First-principles data

We ran r²SCAN+rVV10 on the reaction O-H* + SiH3(NiPr2) → O-SiH3* + HNiPr2 (first ligand exchange) on amorphous SiO₂ surface with an OH density of 4.1 nm⁻² (1.45 nm² surface cell) (remark: this method missed its lab check on barriers; one patch of a glass that a learned potential made; the reference surface relaxed to a lower form) and found that its activation barrier (from the adsorbed state) is 0.21 eV, its transition-state energy (relative to the separated reactants) is -0.89 eV, its reverse barrier (from the adsorbed products) is 0.32 eV and its overall barrier (largest rise from any state to a later one, desorption included) is 0.51 eV.
When the etch step (*Si)GeHCl2 + HCl(g) → *SiH + GeHCl3(g) (HCl breaking the last Ge-Si back bond) on slab of Si(111) whose top-layer atoms are each capped with one H (1.15 nm² surface cell) is calculated with r²SCAN+rVV10 (remark: this method missed its lab check on barriers), the activation barrier (from the adsorbed state) is 1.95 eV, the transition-state energy (relative to the separated reactants) is 1.70 eV and the reverse barrier (from the adsorbed products) is 2.01 eV.